Simulation summary

- Ca2YSnO in P4/mmm: DFT-r2SCAN ⟨q_Bader⟩(Ca) 1.29 e, ⟨q_Bader⟩(Y) 1.47 e, ⟨q_Bader⟩(Sn) -2.48 e, ⟨q_Bader⟩(O) -1.57 e
- CaO9P2Ti2 in Pnma: r2SCAN+U ⟨q_Bader⟩(Ca) 1.69 e, ⟨q_Bader⟩(Ti) 2.11 e, ⟨q_Bader⟩(P) 3.89 e, ⟨q_Bader⟩(O) -1.52 e
- CoLiS2 in P-3m1: DFT-r2SCAN ⟨q_Bader⟩(Li) 0.89 e, ⟨q_Bader⟩(Co) 0.81 e, ⟨q_Bader⟩(S) -0.85 e
- B6Ba2CaO12 in R-3c: DFT-r2SCAN ⟨q_Bader⟩(Ba) 1.68 e, ⟨q_Bader⟩(Ca) 1.65 e, ⟨q_Bader⟩(B) 2.41 e, ⟨q_Bader⟩(O) -1.62 e
- BiMgZn in C2/m: r2SCAN+rVV10 ⟨q_Bader⟩(Mg) 1.53 e, ⟨q_Bader⟩(Zn) -0.64 e, ⟨q_Bader⟩(Bi) -0.89 e
- Al2TaV in I4/mmm: DFT-r2SCAN ⟨q_Bader⟩(Ta) -0.72 e, ⟨q_Bader⟩(V) 0.42 e, ⟨q_Bader⟩(Al) 0.15 e
- At2MgO6 in P21: DFT-r2SCAN ⟨q_Bader⟩(Mg) 1.77 e, ⟨q_Bader⟩(At) 2.78 e, ⟨q_Bader⟩(O) -1.22 e
- HfSc3Zn4 in P4/mmm: DFT-r2SCAN ⟨q_Bader⟩(Sc) 1.45 e, ⟨q_Bader⟩(Hf) 1.08 e, ⟨q_Bader⟩(Zn) -1.35 e
- IrNi2Te4 in C2/m: DFT-r2SCAN ⟨q_Bader⟩(Ni) 0.13 e, ⟨q_Bader⟩(Ir) -0.42 e, ⟨q_Bader⟩(Te) 0.04 e
- In2Pd3Pt4 in C2/m: DFT-r2SCAN ⟨q_Bader⟩(Pd) -0.11 e, ⟨q_Bader⟩(Pt) -0.43 e, ⟨q_Bader⟩(In) 1.02 e
- C8H20Cl3NPd in C2/m: r2SCAN+rVV10 ⟨q_Bader⟩(N) -0.99 e, ⟨q_Bader⟩(H) 0.05 e, ⟨q_Bader⟩(Pd) 0.66 e, ⟨q_Bader⟩(C) 0.11 e, ⟨q_Bader⟩(Cl) -0.50 e
- Au3Cu2Ge in P4/mmm: DFT-r2SCAN ⟨q_Bader⟩(Cu) 0.38 e, ⟨q_Bader⟩(Au) -0.34 e, ⟨q_Bader⟩(Ge) 0.25 e